Computed values

| Formula | Symmetry | Case | Theory | Remark | Result | measured |
|---|---|---|---|---|---|---|
| NbZr2HfN4 | P3m1 | - | PET-OMat-S (machine-learned potential) | - | B_0 252 GPa | - |
| SnAgLu | P6_3mc | - | r2SCAN+SOC | - | electronic DOS in a window of about ±0.2 eV centered on the Fermi energy 0.138 states/eV per atom | - |
| Zr2VSe2S4 | C2/m | - | HSE12s | - | largest on-site spin moment 1.142 Bohr magnetons | - |
| MoNiAl2 | Fm-3m | +2% biaxial strain in the (001) plane | r²SCAN | - | minimum optical phonon frequency ω_min at the Γ point (imaginary modes negative) 175.2 cm⁻¹ | - |
| TaLiNa2S4 | P-42m | -2% [100] uniaxial strain | LDA | - | strain energy E_s 1.455 meV/atom; uniaxial stress (tension positive) -0.585 GPa | - |
| GaVTa | Imma | - | MACE-MPA-0 (machine-learned potential) | - | E_f -0.22 eV/atom | - |
| GaAl3P2AsSb | Pmm2 | - | GFN1-xTB (tight binding) | - | average volume per atom 22.6 Å³ per atom | - |
| PbMnY | P6_3/mmc | - | PBEsol | - | B_0 67 GPa | - |
| Sr2Ag2LiNaS4 | Cm | - | PBEsol | - | static ε_r 11.5 | - |
| Cd2Hg3S3Se2 | Imm2 | -1.2% biaxial strain in the (001) plane | Stillinger-Weber (force field) | - | strain energy E_s 2.057 meV/atom; direction-averaged in-plane stress σ_ip (positive for tension) -1.068 GPa | - |
| Pb2Cr | P6_222 | - | SevenNet-l3i5 (machine-learned potential) | not the ground state; without LO-TO splitting | highest-frequency Γ mode without LO–TO splitting 111 cm⁻¹ | - |
| germanium disulphide | Fdd2 | +0.8% [010] uniaxial strain | HSE12s | - | calculated energy gap 3.70 eV | unstrained GeS2 (amorphous): optical gap 3.07 eV (298 K, Tauc gap) |
| V3Mo5 | P4/mmm | - | BLYP | - | average volume per atom 15.4 Å³ per atom | - |
| PS2 | P2_1 | - | rVV10 | - | calculated energy gap 1.36 eV | - |
| VSeCl | C2/m | - | HSE06+D3(BJ) | doubtful: the run may have ended in a false, metastable or unconverged electronic or spin state | electronic DOS in a window of about ±0.2 eV centered on the Fermi energy 0.128 states/eV per atom; near-E_F spin polarization -0.34 %; largest on-site spin moment 0.620 Bohr magnetons | - |
| SnPb3S4 | Amm2 | - | r²SCAN | - | E_f -0.63 eV/atom | - |
| Mg2Cs2PSb | P4mm | - | r²SCAN | - | average volume per atom 32.8 Å³ per atom | - |
| TaPtCu4 | F-43m | - | r2SCAN+SOC | doubtful: it includes the strain energy of another functional's geometry | E_f -0.19 eV/atom | - |
| KB2NbO6 | R-3 | - | PBEsol | - | B_0 52 GPa | - |
| silver indium ditelluride | I-42m | under biaxial strain of +1% in the (110) plane | PBEsol | - | minimum optical phonon frequency ω_min at the Γ point (imaginary modes negative) 29.21 cm⁻¹ | - |
| HfZrN2 | Pmmn | - | r²SCAN | - | electronic DOS in a window of about ±0.2 eV centered on the Fermi energy 0.296 states/eV per atom; isotropic shear modulus μ (Hill approximation) 167.8 GPa; E_Hill 418.1 GPa; Hill-averaged Poisson ratio 0.246; aggregate compressional wave velocity V_P 6.890 km/s; isotropic aggregate V_S 4.000 km/s | - |
| In3CdBa | I-4m2 | - | r²SCAN | - | elastic tensor component C33 74.50 GPa; elastic tensor component C44 21.95 GPa; Hill-averaged Poisson ratio 0.276; aggregate compressional wave velocity V_P 3.229 km/s; isotropic aggregate V_S 1.796 km/s; elastic-constant Debye temperature T_D 192.8 K | - |
| Pb3Sn3SeS5 | Cm | - | r²SCAN | without LO-TO splitting | highest-frequency Γ mode without LO–TO splitting 237 cm⁻¹ | - |
| NbCu3Se3Te | R3m | - | PBEsol | - | minimum optical phonon frequency ω_min at the Γ point (imaginary modes negative) 71.22 cm⁻¹; orientationally averaged electronic relative permittivity ε_r,∞ 8.637; directionally averaged long-wavelength refractive index 2.939 | - |
| SnCaS2 | P4/mmm | - | PBEsol | - | average volume per atom 23.1 Å³ per atom | - |
| Sn4Ni | I4/mmm | under biaxial strain of -2.4% in the (001) plane | r²SCAN | - | lattice strain Δd/d_0 of the (001) planes 0.944 % | - |
| HgBaPH | P4/nmm | - | HSE06 | - | calculated energy gap 0.28 eV | - |
| Ga3InTe2Se2 | R3m | under biaxial strain of -1% in the (0001) plane | r2SCAN+D3(BJ) | - | calculated energy gap 0.63 eV | - |
| PdPtGe4 | P4/mmm | keeping the PtPdSn4 lattice | HSE06 | without LO-TO splitting | highest-frequency Γ mode without LO–TO splitting 123 cm⁻¹ | - |
| SnCo2Mn | Fm-3m | - | HSE12s | doubtful | minimum optical phonon frequency ω_min at the Γ point (imaginary modes negative) 156.3 cm⁻¹ | - |
| SnLa2Se | P4/mmm | - | MACE-MPA-0 (machine-learned potential) | - | E_f -1.38 eV/atom | - |
| TaTi2C3 | P-3m1 | - | MS0 | - | E_f -0.81 eV/atom | - |